First-principles data

ωB97X-D3(BJ) gives gaseous S(NHMe)(NEtMe) (name: (ethylmethylamido)(methylamido)sulfur) a S–N interatomic distance (central atom to ligand) of 1.674 Å and a θ(N–S–N) of 110 °.